First-principles data

r2SCAN+U run on LuVO3 [Pnma] finished: surface oxygen vacancy formation energy = 5.09 eV
r2SCAN+U run on V4CaO9 [#85] finished: surface oxygen vacancy formation energy = 5.02 eV
r2SCAN run on BaSrZrSnO6 [F-43m] finished: surface oxygen vacancy formation energy = 3.06 eV
r2SCAN+U run on WMnMg2O6 [#146] finished: surface oxygen vacancy formation energy = 4.69 eV
r2SCAN+U with 3 eV on V run on VIn3O6 [#148], element: O, u: V 3 finished: surface oxygen vacancy formation energy = 2.02 eV
r2SCAN+U run on MoAl2O6 [#136], element: O, face: (0 0 1) finished: surface oxygen vacancy formation energy = 3.85 eV
r2SCAN+U run on Ni9O10 [#2] finished: surface oxygen vacancy formation energy = 2.06 eV
r2SCAN run on LuMoO4 [P-1], element: O finished: surface oxygen vacancy formation energy = 4.36 eV
r2SCAN+U run on Li2CuW2O8 [P-1], element: O, face: (0 1 0) finished: surface oxygen vacancy formation energy = 2.38 eV
r2SCAN run on NbCoSr4O8 [#65] finished: surface oxygen vacancy formation energy = 4.03 eV
r2SCAN run on In2Ba3O6 [#139], element: O, face: (1 0 1) finished: surface oxygen vacancy formation energy = 2.63 eV
r2SCAN run on scheelite-type VYO4, element: O, face: (1 1 2) finished: surface oxygen vacancy formation energy = 3.86 eV
r2SCAN+U run on MgMn5O8 [I-4m2], element: O, face: (1 1 0) finished: surface oxygen vacancy formation energy = 2.11 eV
r2SCAN run on BaZrB2O6 [#167] finished: surface oxygen vacancy formation energy = 6.26 eV
r2SCAN run on Bi2BaO6 [#162], element: O, face: (0 0 1) finished: surface oxygen vacancy formation energy = 0.93 eV
r2SCAN+U run on NiAsO3 [P-31m], element: O, face: (1 0 0) finished: surface oxygen vacancy formation energy = 2.35 eV